DFT results

Formula & Space group & Functional & Cell volume per atom [Å³ per atom] \\
\hline
Ag8SO3 & F-43m, cubic & r2SCAN+D3(BJ)-ATM & 20 \\